First-principles data

formula; space group; functional; remark; magnetization M [Bohr magnetons per atom]
FeMnO3; Pnma, no. 62; DFT (r2SCAN); -; 0.00
LaSrNaH6; P3, no. 143; DFT (r2SCAN); -; 0.00
Zr3O; Cmmm, no. 65; DFT (r2SCAN); -; 0.00
ScTl2KF6; R-3, no. 148; DFT (r2SCAN); -; 0.00
ZnLiCsO2; I-4m2, no. 119; hybrid DFT (HSE06); -; 0.00
Ti2LiO4; C2/m, no. 12; r²SCAN+U; -; 0.00
Ni4RbCs3O8; Cm, no. 8; DFT (r2SCAN); -; 0.00
IrBe2; P63/mmc; DFT-PBE; -; 0.00
LiNbO3; Pnma; DFT-PBE; -; 0.00
CaTi2O5; Cmcm; DFT (r2SCAN); -; 0.00
BC8N; R3m; DFT-PBE; -; 0.00
InLiI4; R3, no. 146; DFT-PBE; -; 0.00
Mn2MgB2; P4/mbm, no. 127; DFT (r2SCAN); -; 1.18
Ni2AgF6; P21/c, no. 14; r²SCAN+U; -; 0.00
IrCs4O4; C2/m, no. 12; DFT (r2SCAN); -; 0.00
ZrHfO2S2; R3m, no. 160; r²SCAN+rVV10; -; 0.00
Hf2N2Se; P-3m1, no. 164; DFT-PBE; -; 0.00
LiPdP; P-3m1; DFT (r2SCAN); -; 0.00
TcAl4ZnS8; Pmn21, no. 31; r²SCAN+rVV10; -; 0.00
Mo2W9Ta7; P-3m1, no. 164; DFT (r2SCAN); -; 0.00
Li5Ba3N; P63/mcm; DFT (r2SCAN); -; 0.00
Ca8Tl2O9; R-3m, no. 166; DFT (r2SCAN); -; 0.00
Au6SeS2; P42/nnm; r²SCAN+D4; -; 0.00
GaPtEu; Pnma, no. 62; DFT-PBE; -; 0.00
MnMg2H7; Imm2, no. 44; DFT-PBEsol; -; 0.00
LiNaB2O4; R3, no. 146; r²SCAN+rVV10; -; 0.00
NaNbO2; P63/mmc; DFT-PBEsol; -; 0.00
Sc7As9; Fm-3m, no. 225; DFT (r2SCAN); -; 0.00
Sc2WB6; R-3m; DFT-PBE; -; 0.00
CuO2C2N2; C2/m, no. 12; r²SCAN+rVV10; the magnetic order is undecided; 0.14
V2CaSiO6; Cc, no. 9; r²SCAN+U; -; 0.40
KNiBr3; Pnma; r²SCAN+rVV10; -; 0.00